r²SCAN+rVV10 gives wurtzite AlN with Yb on 8.33% of the cation sites (stress-free, one quasi-random Al44Yb4N48 cell) a volume per cation site of 21.66 Å^3, a ratio of the c to the a lattice parameter of 1.586 and an internal parameter u averaged over the cell of 0.3843.
r²SCAN+rVV10 gives wurtzite-structure Al₀.₆₇Sc₀.₃₃N containing 4.17 at.% zinc and 4.17 at.% titanium relative to total cations (stress-free, one quasi-random Al28Sc16Ti2Zn2N48 cell) a volume per cation site of 23.26 Å^3, a ratio of the c to the a lattice parameter of 1.524 and an internal parameter u averaged over the cell of 0.3963.
r²SCAN+rVV10 predicts that tetragonal (P42/nmc) ZrO2 with Ga on 6.25% of the cation sites and compensating vacancies on 1.56% of the O sites (clamped to the polar phase's (111) plane at +3% biaxial strain, in its own lowest orientation, one quasi-random Zr30Ga2O63 cell) (remark: the tetragonal cell is distorted, and is tetragonal only on average) has a volume per cation site of 34.44 Å^3 and a σ_∥ (mean in-plane stress, tensile positive) of 4.4 GPa.
r²SCAN+rVV10 gives wurtzite-structure AlN containing 12.5 at.% zinc and 12.5 at.% hafnium relative to total cations (stress-free, one quasi-random Al36Zn6Hf6N48 cell) a volume per cation site of 22.14 Å^3, a ratio of the c to the a lattice parameter of 1.572 and an internal parameter u averaged over the cell of 0.3876.
r²SCAN+rVV10 predicts that NaCl-type AlN with B substituting 6.25% of the cations (stress-free, one quasi-random Al45B3N48 cell) has a volume per cation site of 16.46 Å^3.
r²SCAN+rVV10 predicts that Al-substituted polar orthorhombic HfO₂ with Al on 6.25% of cation sites and 1.56% of the O sites vacant to compensate it ((001) film at -1% biaxial strain, one quasi-random Hf30Al2O63 cell) has a volume per cation site of 32.38 Å^3, a mean polar off-site displacement of the anion sublattice from fluorite of 0.253 angstrom and a σ_∥ (mean in-plane stress, tensile positive) of -4.5 GPa.
r²SCAN+rVV10 predicts that NaCl-type ZnO with Mg substituting 8.33% of the cations (stress-free, one quasi-random Zn44Mg4O48 cell) has a volume per cation site of 19.18 Å^3.
r²SCAN+rVV10 predicts that Ge-doped orthorhombic Pbcn Hf₀.₅Zr₀.₅O₂ with 3.12% of cation sites doped (stress-free, one quasi-random Zr16Hf15GeO64 cell) has a volume per cation site of 36.27 Å^3.